Relaxed structures from a DFT study of B on N's site in BN (F-43m)

They can include metastable forms and reference structures, such as a clean host or a free molecule. Learned potentials proposed many of the starting structures, and made any amorphous part.

A periodic cell (B109N107, charge -2), relaxed in HSE06:
216
Lattice="0 10.8294 0 -10.8294 0 0 0 0 10.8294" pbc="T T T"
B -3.605 0.004 0.01
B -5.416 1.8 0.001
B -1.803 1.807 0.001
B -7.218 3.615 0.001
B -0.002 3.608 0.001
B -9.029 5.41 0.009
B -5.414 5.429 0
B -10.825 7.221 0.001
B -3.624 7.219 0
B -9.01 9.025 0
B -1.81 9.023 0.001
B -7.22 10.815 0
N -9.939 0.914 0.902
N -6.317 0.903 0.903
N -2.696 0.914 0.903
N -8.124 2.707 0.903
N -4.511 2.707 0.903
N -0.902 2.707 0.903
N -9.939 4.5 0.903
N -6.317 4.512 0.902
N -2.695 4.5 0.902
N -8.156 6.283 0.902
N -4.478 6.283 0.903
N -0.902 6.316 0.903
N -9.927 8.122 0.902
B -6.318 8.122 0.903
N -2.707 8.122 0.903
N -0.903 9.928 0.903
N -8.156 9.961 0.903
N -4.478 9.961 0.902
B -9.029 0.005 1.795
B -1.804 0.001 1.806
B -7.218 1.8 1.804
B -3.609 1.805 1.807
B -0.002 1.807 1.803
B -9.025 3.61 1.806
B -5.416 3.615 1.804
B -1.803 3.608 1.803
B -7.22 5.429 1.805
B -3.605 5.41 1.795
B 0 5.414 1.806
B -9.01 7.22 1.805
B -5.402 7.207 1.817
B -1.809 7.221 1.804
B -10.825 9.023 1.804
B -7.232 9.038 1.817
B -3.624 9.025 1.805
B -5.414 10.815 1.805
N -8.125 0.909 2.71
N -4.507 0.91 2.713
N -0.902 0.905 2.71
N -9.93 2.707 2.71
N -6.317 2.707 2.709
N -2.704 2.708 2.71
N -8.127 4.505 2.712
N -4.509 4.506 2.71
N -0.903 4.509 2.71
N -9.934 6.312 2.712
N -6.317 6.283 2.742
N -2.701 6.314 2.71
N -8.156 8.122 2.742
N -4.478 8.122 2.742
N -0.902 8.122 2.709
N -9.934 9.93 2.71
N -2.7 9.932 2.713
N -6.318 9.961 2.742
B -7.21 0.005 3.614
B -3.61 0 3.61
B -9.023 1.804 3.608
B -5.413 1.806 3.611
B -1.805 1.805 3.61
B -7.221 3.61 3.611
B -3.611 3.611 3.608
B 0 3.61 3.61
B -9.024 5.415 3.61
B -5.424 5.41 3.614
B -1.806 5.416 3.608
B -7.22 7.22 3.595
B -3.605 7.229 3.614
B 0 7.218 3.611
B -9.029 9.015 3.614
B -5.414 9.025 3.596
B -1.804 9.026 3.611
B -10.828 10.828 3.608
N -9.928 0.903 4.513
N -6.317 0.914 4.524
N -2.705 0.905 4.515
N -8.125 2.707 4.515
N -4.51 2.708 4.515
N -0.902 2.707 4.514
N -9.93 4.509 4.515
N -6.318 4.5 4.524
N -2.706 4.511 4.513
N -8.127 6.312 4.52
N -4.509 6.314 4.519
N -0.903 6.315 4.515
N -9.939 8.122 4.524
N -6.317 8.122 4.513
N -2.695 8.123 4.524
N -8.125 9.93 4.519
N -4.507 9.932 4.52
N -0.902 9.929 4.515
B -5.413 0.001 5.415
B -1.805 0 5.415
B -7.218 1.807 5.417
B -3.61 1.805 5.415
B 0.001 1.804 5.414
B -9.025 3.61 5.415
B -5.416 3.608 5.417
B -1.805 3.61 5.414
B -7.221 5.414 5.415
B -3.611 5.416 5.413
B 0 5.415 5.415
B -9.025 7.218 5.415
B -5.416 7.221 5.41
B -1.803 7.221 5.417
B -7.218 9.023 5.41
B -3.609 9.026 5.415
B -0.002 9.023 5.417
B -9.023 10.828 5.413
N -8.125 0.905 6.317
N -4.51 0.905 6.318
N -0.903 0.904 6.317
N -9.929 2.707 6.317
N -6.317 2.707 6.317
N -2.706 2.707 6.317
N -8.125 4.509 6.318
N -4.51 4.509 6.317
N -0.902 4.511 6.317
N -9.93 6.315 6.318
N -6.317 6.316 6.317
N -2.704 6.315 6.317
N -8.124 8.122 6.317
N -4.511 8.122 6.317
N -0.902 8.122 6.317
N -9.93 9.929 6.317
N -6.317 9.928 6.317
N -2.705 9.929 6.318
B -7.221 0.001 7.219
B 0 0 7.22
B -9.025 1.805 7.22
B -5.416 1.807 7.218
B -1.805 1.804 7.22
B -7.218 3.608 7.217
B -3.61 3.61 7.22
B 0.001 3.61 7.22
B -9.023 5.416 7.221
B -5.413 5.414 7.219
B -1.805 5.415 7.22
B -7.218 7.221 7.224
B -3.609 7.218 7.219
B -0.002 7.221 7.217
B -9.025 9.026 7.219
B -5.416 9.023 7.224
B -1.803 9.023 7.218
B -3.611 10.828 7.221
N -9.93 0.905 8.119
N -6.318 0.914 8.11
N -2.706 0.903 8.121
N -8.125 2.708 8.119
N -4.51 2.707 8.119
N -0.903 2.707 8.121
N -9.928 4.511 8.121
N -6.317 4.5 8.11
N -2.705 4.509 8.119
N -8.125 6.314 8.116
N -4.507 6.312 8.115
N -0.902 6.315 8.119
N -9.939 8.123 8.11
N -6.317 8.122 8.122
N -2.696 8.121 8.11
N -8.127 9.932 8.115
N -4.509 9.93 8.116
N -0.903 9.929 8.119
B -9.024 0 9.024
B -5.424 0.004 9.02
B -7.221 1.805 9.024
B -3.611 1.804 9.026
B 0 1.805 9.024
B -9.023 3.611 9.026
B -5.413 3.609 9.024
B -1.805 3.61 9.024
B -10.828 5.416 9.026
B -7.21 5.41 9.02
B -3.61 5.415 9.024
B -9.029 7.229 9.02
B -5.414 7.219 9.039
B -1.804 7.218 9.024
B -7.22 9.025 9.039
B -3.605 9.015 9.02
B 0 9.026 9.024
B -1.806 10.828 9.026
N -8.127 0.91 9.922
N -4.509 0.909 9.924
N -0.903 0.905 9.925
N -9.93 2.708 9.925
N -6.317 2.707 9.926
N -2.705 2.707 9.925
N -8.125 4.506 9.924
N -4.507 4.505 9.922
N -0.902 4.509 9.925
N -9.934 6.314 9.924
N -6.318 6.283 9.893
N -2.7 6.312 9.922
N -8.156 8.122 9.893
N -4.478 8.122 9.893
N -0.903 8.122 9.926
N -9.934 9.932 9.922
N -2.701 9.93 9.924
N -6.317 9.961 9.893
B 0 0.001 10.828
B -9.025 1.806 10.828
B -3.609 3.609 10.828
B -1.804 5.414 10.828
B -7.232 7.207 10.816
B -5.402 9.037 10.817

A periodic cell (B109N107, charge -1, net moment 1 μB), relaxed in HSE06:
216
Lattice="0 10.8294 0 -10.8294 0 0 0 0 10.8294" pbc="T T T"
B -7.223 0 0
B -3.609 0.01 0.007
B -9.019 1.811 0.002
B -5.418 1.808 -0.001
B -7.217 3.612 0
B 0 3.606 0
B -9.021 5.412 -0.001
B -5.415 5.414 0
B -1.803 5.415 0.002
B -10.82 7.22 0.007
B -3.616 7.214 0.005
B -5.414 9.027 0.002
N -9.902 0.927 0.897
N -6.319 0.904 0.902
N -2.749 0.938 0.905
N -8.114 2.716 0.902
N -4.525 2.72 0.902
N -0.904 2.707 0.901
N -9.926 4.511 0.902
N -6.316 4.513 0.902
N -2.709 4.512 0.903
N -8.109 6.304 0.902
N -4.517 6.312 0.904
N -0.901 6.314 0.904
N -9.892 8.08 0.905
N -6.317 8.121 0.903
N -2.72 8.11 0.908
N -8.123 9.925 0.901
N -4.515 9.929 0.904
B -0.849 9.98 0.952
B -5.416 0.002 1.807
B -1.87 0.023 1.824
B -7.221 1.806 1.806
B -3.624 1.817 1.8
B -0.002 1.795 1.801
B -9.024 3.609 1.806
B -5.418 3.613 1.804
B -1.805 3.606 1.805
B -10.828 5.413 1.807
B -7.216 5.411 1.804
B -3.61 5.413 1.807
B -9.012 7.206 1.8
B -5.416 7.219 1.807
B -1.799 7.22 1.815
B -10.807 8.959 1.824
B -7.223 9.024 1.805
B -3.61 9.031 1.815
B -9.035 10.827 1.801
N -8.12 0.904 2.709
N -4.522 0.907 2.712
N -0.908 0.924 2.728
N -9.926 2.71 2.709
N -6.319 2.71 2.709
N -2.713 2.713 2.71
N -8.12 4.511 2.709
N -4.515 4.513 2.709
N -0.903 4.51 2.709
N -9.922 6.307 2.712
N -6.317 6.315 2.709
N -2.711 6.311 2.711
N -8.116 8.117 2.71
N -4.518 8.118 2.711
N -0.9 8.081 2.741
N -9.906 9.921 2.727
N -6.319 9.927 2.709
N -2.748 9.93 2.741
B -7.221 0.001 3.61
B -9.026 1.803 3.608
B -5.417 1.805 3.61
B -1.803 1.809 3.614
B -7.22 3.609 3.61
B -3.61 3.61 3.61
B 0.001 3.608 3.61
B -9.024 5.412 3.61
B -5.415 5.415 3.611
B -1.806 5.412 3.613
B -7.22 7.219 3.61
B -3.61 7.219 3.612
B -0.005 7.206 3.621
B -9.021 9.027 3.613
B -5.418 9.024 3.613
B -1.807 9.023 3.603
B -3.623 10.825 3.621
B -0.003 10.826 3.598
N -9.926 0.903 4.514
N -6.319 0.904 4.515
N -2.712 0.905 4.518
N -8.121 2.708 4.513
N -4.514 2.709 4.514
N -0.903 2.715 4.52
N -9.925 4.511 4.515
N -6.317 4.512 4.514
N -2.71 4.512 4.515
N -8.121 6.315 4.514
N -4.514 6.316 4.515
N -0.903 6.305 4.525
N -9.924 8.117 4.518
N -6.317 8.12 4.515
N -2.711 8.118 4.518
N -8.115 9.926 4.52
N -4.525 9.927 4.525
N -0.904 9.925 4.511
B -9.024 0.001 5.413
B -5.418 -0.001 5.418
B -1.805 0 5.411
B -7.22 1.805 5.414
B -3.61 1.805 5.415
B 0.001 1.805 5.413
B -9.024 3.609 5.414
B -5.415 3.61 5.415
B -1.805 3.612 5.417
B -7.22 5.414 5.415
B -3.61 5.415 5.416
B -0.001 5.411 5.418
B -9.024 7.219 5.415
B -5.415 7.219 5.416
B -1.806 7.218 5.416
B -7.218 9.025 5.417
B -3.611 9.024 5.416
B 0 9.024 5.411
N -8.12 0.904 6.316
N -4.515 0.904 6.318
N -0.903 0.904 6.316
N -9.925 2.71 6.316
N -6.317 2.708 6.317
N -2.71 2.71 6.317
N -8.121 4.512 6.317
N -4.513 4.513 6.318
N -0.903 4.513 6.318
N -9.925 6.315 6.318
N -6.317 6.316 6.318
N -2.709 6.316 6.32
N -8.119 8.12 6.317
N -4.513 8.121 6.32
N -0.903 8.121 6.318
N -9.926 9.927 6.316
N -6.316 9.927 6.318
N -2.708 9.927 6.318
B -10.828 0.002 7.219
B -7.216 -0.001 7.216
B -3.61 0.002 7.219
B -9.024 1.805 7.217
B -5.415 1.806 7.219
B -1.805 1.808 7.217
B -7.22 3.61 7.219
B -3.61 3.611 7.22
B -0.001 3.613 7.216
B -9.024 5.415 7.219
B -5.414 5.415 7.22
B -1.805 5.414 7.219
B -10.827 7.22 7.219
B -7.219 7.219 7.22
B -3.609 7.22 7.221
B -9.022 9.024 7.217
B -5.415 9.025 7.219
B -1.802 9.027 7.221
N -9.922 0.907 8.112
N -6.316 0.904 8.12
N -2.711 0.906 8.118
N -8.121 2.709 8.12
N -4.514 2.71 8.121
N -0.903 2.72 8.109
N -9.925 4.513 8.12
N -6.317 4.513 8.121
N -2.709 4.515 8.121
N -8.12 6.316 8.121
N -4.512 6.318 8.123
N -0.901 6.313 8.119
N -9.924 8.119 8.117
N -6.315 8.12 8.121
N -2.707 8.122 8.122
N -8.11 9.927 8.109
N -4.516 9.928 8.119
N -0.901 9.929 8.12
B -5.416 0.002 9.024
B -1.797 0.01 9.027
B -7.219 1.805 9.024
B -3.61 1.807 9.024
B -0.004 1.817 9.012
B -9.024 3.61 9.024
B -5.415 3.611 9.024
B -1.806 3.612 9.022
B -10.827 5.413 9.024
B -7.219 5.415 9.024
B -3.609 5.416 9.025
B -9.023 7.219 9.024
B -5.414 7.22 9.025
B -1.8 7.215 9.02
B -10.82 9.032 9.027
B -7.218 9.024 9.022
B -3.614 9.029 9.02
B -9.013 10.825 9.012
N -8.115 0.906 9.922
N -4.518 0.906 9.924
N -0.899 0.938 9.887
N -9.924 2.714 9.922
N -6.317 2.71 9.925
N -2.712 2.714 9.923
N -8.119 4.512 9.925
N -4.513 4.515 9.925
N -0.902 4.513 9.926
N -9.924 6.312 9.924
N -6.315 6.316 9.925
N -2.708 6.316 9.927
N -8.116 8.118 9.923
N -4.513 8.122 9.927
N -0.898 8.112 9.919
N -9.891 9.93 9.887
N -6.317 9.927 9.926
N -2.717 9.931 9.919
B -10.804 0.026 10.771
B -1.807 1.799 10.827
B -3.612 3.612 10.828
B -7.218 7.218 10.828
B -9.03 9.023 10.827
B -1.855 8.974 10.787

A periodic cell (B109N107, net moment 2 μB), relaxed in HSE06:
216
Lattice="0 10.8294 0 -10.8294 0 0 0 0 10.8294" pbc="T T T"
B -5.415 1.806 -0.001
B -7.214 3.615 -0.001
B -5.418 5.411 0
B -1.806 5.412 0
B -3.628 7.201 0.001
B -0.002 7.215 0.002
B -5.418 9.024 0
B -3.614 10.827 0.002
N -9.887 0.942 0.892
N -6.316 0.904 0.902
N -2.717 0.906 0.903
N -8.109 2.72 0.901
N -4.515 2.71 0.903
N -0.9 2.707 0.9
N -9.926 4.513 0.902
N -6.316 4.513 0.903
N -2.708 4.51 0.903
N -8.119 6.314 0.903
N -4.521 6.308 0.904
N -0.905 6.314 0.905
N -9.923 8.112 0.903
N -6.319 8.121 0.903
N -2.735 8.094 0.907
N -8.123 9.929 0.9
N -4.515 9.925 0.905
B -0.851 9.977 0.852
B -9.024 0.008 1.795
B -5.418 0 1.806
B -10.821 1.805 1.795
B -7.218 1.808 1.804
B -3.62 1.813 1.808
B -9.021 3.612 1.804
B -5.417 3.611 1.806
B -1.803 3.608 1.804
B -7.218 5.413 1.806
B -3.613 5.41 1.807
B 0 5.412 1.806
B -9.016 7.21 1.808
B -5.42 7.217 1.807
B -1.81 7.208 1.81
B -7.222 9.026 1.804
B -3.621 9.019 1.81
B -1.887 0.039 1.888
B -10.791 8.942 1.887
N -8.12 0.903 2.708
N -4.517 0.903 2.711
N -0.903 0.906 2.717
N -9.926 2.709 2.708
N -6.317 2.708 2.709
N -2.709 2.708 2.709
N -8.121 4.512 2.709
N -4.514 4.51 2.709
N -0.903 4.51 2.708
N -9.926 6.312 2.711
N -6.319 6.315 2.709
N -2.711 6.311 2.711
N -8.122 8.12 2.709
N -4.518 8.118 2.711
N -0.907 8.094 2.735
N -9.923 9.926 2.717
N -6.319 9.926 2.708
N -2.735 9.923 2.735
B -7.22 0.001 3.61
B -9.024 1.805 3.608
B -5.418 1.806 3.612
B -1.808 1.813 3.62
B -10.828 3.61 3.61
B -7.22 3.61 3.61
B -3.612 3.61 3.612
B -9.023 5.412 3.612
B -5.416 5.413 3.612
B -1.807 5.41 3.613
B -7.219 7.217 3.612
B -3.613 7.216 3.613
B -0.001 7.201 3.628
B -9.016 9.021 3.62
B -5.42 9.023 3.613
B -1.81 9.019 3.622
B -3.628 10.828 3.628
B -0.002 10.828 3.614
N -9.927 0.902 4.513
N -6.318 0.903 4.513
N -2.711 0.903 4.517
N -8.122 2.708 4.512
N -4.513 2.707 4.513
N -0.903 2.71 4.515
N -9.926 4.512 4.513
N -6.318 4.512 4.513
N -2.709 4.51 4.514
N -8.122 6.316 4.513
N -4.514 6.315 4.514
N -0.904 6.308 4.522
N -9.926 8.118 4.517
N -6.319 8.12 4.514
N -2.711 8.118 4.519
N -8.119 9.927 4.515
N -4.521 9.926 4.522
N -0.905 9.925 4.515
B -9.023 0.001 5.415
B -5.418 0 5.418
B -1.806 0 5.418
B -10.828 1.806 5.415
B -7.219 1.806 5.414
B -3.612 1.806 5.418
B -9.023 3.61 5.414
B -5.415 3.61 5.415
B -1.806 3.611 5.417
B -7.22 5.414 5.415
B -3.611 5.413 5.416
B 0 5.411 5.418
B -9.023 7.218 5.418
B -5.416 7.218 5.416
B -1.807 7.216 5.42
B -7.218 9.023 5.417
B -3.613 9.023 5.42
B 0 9.024 5.418
N -8.119 0.904 6.314
N -4.513 0.903 6.318
N -0.902 0.904 6.317
N -9.925 2.71 6.314
N -6.316 2.708 6.317
N -2.709 2.708 6.317
N -8.121 4.513 6.317
N -4.513 4.512 6.318
N -0.903 4.513 6.316
N -9.926 6.316 6.318
N -6.318 6.316 6.318
N -2.709 6.315 6.319
N -8.121 8.121 6.317
N -4.514 8.12 6.319
N -0.903 8.121 6.319
N -9.926 9.927 6.317
N -6.316 9.927 6.316
N -2.708 9.926 6.319
B -10.826 0.004 7.219
B -7.214 0.001 7.215
B -3.61 0.001 7.22
B -9.021 1.808 7.215
B -5.414 1.806 7.219
B -1.804 1.808 7.218
B -7.218 3.611 7.219
B -3.61 3.61 7.22
B 0.001 3.615 7.215
B -9.023 5.416 7.219
B -5.415 5.414 7.22
B -1.806 5.413 7.218
B -10.828 7.22 7.22
B -7.22 7.219 7.22
B -3.612 7.217 7.22
B -9.021 9.025 7.218
B -5.417 9.023 7.218
B -1.803 9.026 7.222
N -9.92 0.91 8.111
N -6.314 0.904 8.119
N -2.708 0.903 8.121
N -8.119 2.711 8.119
N -4.512 2.708 8.122
N -0.901 2.72 8.109
N -9.925 4.516 8.119
N -6.316 4.513 8.121
N -2.709 4.512 8.121
N -8.122 6.318 8.122
N -4.513 6.316 8.122
N -0.903 6.314 8.12
N -9.926 8.122 8.121
N -6.317 8.121 8.121
N -2.709 8.12 8.122
N -8.109 9.928 8.109
N -4.515 9.927 8.12
N -0.9 9.929 8.123
B -9.006 0.003 9.006
B -5.415 0.001 9.023
B -1.794 0.009 9.024
B -10.826 1.824 9.006
B -7.215 1.808 9.021
B -3.608 1.805 9.024
B -9.021 3.614 9.021
B -5.414 3.61 9.024
B -1.804 3.612 9.021
B -10.828 5.414 9.023
B -7.219 5.416 9.024
B -3.612 5.412 9.023
B -9.024 7.221 9.024
B -5.418 7.218 9.023
B -1.808 7.21 9.016
B -10.821 9.035 9.024
B -7.218 9.025 9.021
B -3.62 9.021 9.016
N -8.111 0.91 9.92
N -4.512 0.902 9.927
N -0.892 0.942 9.887
N -9.92 2.719 9.92
N -6.314 2.71 9.925
N -2.708 2.709 9.926
N -8.119 4.516 9.925
N -4.513 4.511 9.927
N -0.902 4.513 9.926
N -9.927 6.317 9.927
N -6.318 6.316 9.927
N -2.711 6.312 9.926
N -8.12 8.122 9.926
N -4.517 8.118 9.926
N -0.903 8.112 9.923
N -9.887 9.938 9.887
N -6.316 9.927 9.926
N -2.717 9.926 9.923
B -7.219 0.004 10.826
B -10.767 0.063 10.766
B -9.006 1.823 10.826
B -1.794 1.805 10.821
B -10.826 3.61 10.826
B -3.61 3.61 10.828
B -9.023 5.414 10.828
B -7.22 7.22 10.828
B -1.887 8.942 10.79
B -9.024 9.035 10.821

A periodic cell (B109N107, charge +1, net moment 1 μB), relaxed in HSE06:
216
Lattice="0 10.8294 0 -10.8294 0 0 0 0 10.8294" pbc="T T T"
B -3.618 0.005 0.005
B -5.413 1.809 -0.001
B -1.824 1.819 0.008
B -7.217 3.61 -0.001
B -3.613 3.614 0.001
B -0.001 3.608 0.001
B -9.021 5.406 0.003
B -5.411 5.411 0.001
B -1.805 5.411 0.001
B -10.82 7.205 0.006
B -7.2 7.199 0.008
B -3.614 7.219 0.002
B -5.413 9.025 0
B -1.825 9.037 0.015
B -0.113 0.026 0.09
B -8.943 8.908 0.091
N -9.929 0.915 0.922
N -6.316 0.902 0.902
N -2.719 0.906 0.91
N -8.122 2.708 0.902
N -4.514 2.71 0.903
N -0.908 2.711 0.906
N -9.928 4.51 0.903
N -6.316 4.511 0.903
N -2.708 4.515 0.903
N -8.12 6.311 0.906
N -4.512 6.316 0.902
N -0.902 6.318 0.9
N -9.927 8.103 0.919
N -6.315 8.119 0.904
N -2.711 8.12 0.902
N -8.122 9.933 0.903
N -4.515 9.926 0.904
N -0.951 9.927 0.948
B -9.031 0.006 1.818
B -5.414 0.002 1.806
B -1.834 0.002 1.833
B -7.219 1.806 1.805
B -3.616 1.809 1.809
B -0.012 1.819 1.82
B -9.024 3.61 1.807
B -5.415 3.61 1.806
B -1.809 3.613 1.808
B -7.216 5.408 1.809
B -3.611 5.414 1.806
B 0 5.411 1.807
B -9.018 7.197 1.826
B -5.411 7.214 1.809
B -1.807 7.218 1.807
B -7.203 9.01 1.821
B -3.616 9.025 1.81
B -0.01 9.026 1.82
N -8.123 0.902 2.708
N -4.516 0.903 2.709
N -0.91 0.906 2.715
N -9.929 2.712 2.712
N -6.318 2.707 2.706
N -2.71 2.709 2.709
N -8.122 4.511 2.708
N -4.513 4.512 2.707
N -0.904 4.514 2.708
N -9.928 6.311 2.714
N -6.317 6.315 2.708
N -2.708 6.317 2.707
N -8.121 8.118 2.71
N -4.514 8.119 2.708
N -0.905 8.119 2.712
N -9.93 9.927 2.709
N -6.317 9.926 2.708
N -2.722 9.926 2.722
B -7.218 0.002 3.61
B -3.616 0.001 3.616
B -0.004 0.004 3.613
B -9.025 1.809 3.611
B -5.415 1.806 3.609
B -1.81 1.809 3.615
B -7.219 3.61 3.609
B -3.612 3.61 3.611
B -0.003 3.613 3.613
B -9.024 5.41 3.613
B -5.414 5.412 3.61
B -1.808 5.413 3.609
B -7.216 7.214 3.614
B -3.612 7.216 3.61
B -0.002 7.216 3.613
B -9.024 9.025 3.612
B -5.413 9.021 3.612
B -1.81 9.024 3.614
N -9.927 0.904 4.511
N -6.315 0.903 4.509
N -2.709 0.903 4.515
N -8.121 2.71 4.51
N -4.512 2.708 4.512
N -0.904 2.709 4.514
N -9.928 4.514 4.513
N -6.317 4.512 4.512
N -2.708 4.512 4.512
N -8.122 6.316 4.513
N -4.513 6.316 4.512
N -0.904 6.315 4.513
N -9.928 8.121 4.512
N -6.316 8.119 4.511
N -2.709 8.119 4.513
N -8.121 9.927 4.51
N -4.512 9.926 4.512
N -0.904 9.926 4.514
B -9.018 0.006 5.407
B -5.409 0.001 5.408
B -1.804 0.002 5.413
B -7.215 1.809 5.408
B -3.609 1.806 5.415
B 0.001 1.809 5.412
B -9.024 3.614 5.411
B -5.414 3.61 5.413
B -1.807 3.609 5.414
B -7.218 5.414 5.414
B -3.612 5.411 5.412
B -0.004 5.41 5.411
B -9.022 7.22 5.411
B -5.415 7.217 5.413
B -1.812 7.212 5.407
B -10.827 9.027 5.408
B -7.214 9.025 5.409
B -3.614 9.02 5.411
N -8.114 0.907 6.305
N -4.509 0.903 6.315
N -0.901 0.9 6.317
N -9.926 2.716 6.308
N -6.315 2.71 6.314
N -2.706 2.707 6.318
N -8.122 4.515 6.316
N -4.512 4.512 6.316
N -0.904 4.512 6.317
N -9.928 6.318 6.318
N -6.318 6.317 6.317
N -2.709 6.315 6.316
N -8.123 8.121 6.314
N -4.512 8.119 6.316
N -0.905 8.12 6.315
N -9.924 9.928 6.312
N -6.303 9.927 6.302
N -2.707 9.926 6.318
B -10.812 0.012 7.205
B -7.192 0.004 7.19
B -3.612 0.002 7.22
B -9.017 1.821 7.199
B -5.409 1.809 7.215
B -1.804 1.805 7.22
B -7.216 3.614 7.215
B -3.61 3.609 7.218
B 0 3.609 7.217
B -9.023 5.412 7.22
B -5.415 5.413 7.217
B -1.811 5.406 7.214
B -7.218 7.219 7.218
B -3.618 7.212 7.213
B -0.017 7.194 7.193
B -9.009 9.039 7.201
B -5.411 9.024 7.214
B -1.831 9.008 7.194
N -9.917 0.923 8.089
N -6.308 0.907 8.114
N -2.707 0.9 8.123
N -8.118 2.713 8.116
N -4.51 2.709 8.12
N -0.901 2.705 8.123
N -9.927 4.512 8.122
N -6.316 4.514 8.12
N -2.707 4.511 8.121
N -8.125 6.319 8.123
N -4.512 6.316 8.121
N -0.905 6.315 8.12
N -9.924 8.137 8.134
N -6.314 8.12 8.12
N -2.71 8.119 8.12
N -8.077 9.93 8.073
N -4.511 9.926 8.121
N -0.89 9.931 8.135
B -8.938 0.033 8.913
B -0.163 8.865 8.865
B -5.412 0.004 9.02
B -1.819 0.01 9.041
B -10.826 1.803 9.024
B -7.202 1.821 9.012
B -3.612 1.809 9.025
B -9.022 3.608 9.022
B -5.411 3.614 9.022
B -1.806 3.609 9.024
B -7.218 5.412 9.024
B -3.613 5.41 9.021
B 0.001 5.406 9.025
B -9.02 7.206 9.035
B -5.413 7.217 9.023
B -1.832 7.194 9.009
B -7.207 9.029 9.014
B -3.617 9.026 9.026
N -8.096 0.922 9.922
N -4.513 0.904 9.927
N -0.931 0.916 9.935
N -9.927 2.703 9.926
N -6.311 2.714 9.924
N -2.714 2.714 9.928
N -8.122 4.511 9.927
N -4.511 4.515 9.926
N -0.903 4.511 9.927
N -9.927 6.314 9.928
N -6.312 6.312 9.927
N -2.708 6.317 9.926
N -8.111 8.107 9.928
N -4.513 8.121 9.927
N -0.894 8.134 9.93
N -6.316 9.927 9.924
N -2.713 9.927 9.93
B -9.803 10.131 10.04
B -7.207 0.008 10.821
B -9.023 1.812 10.827
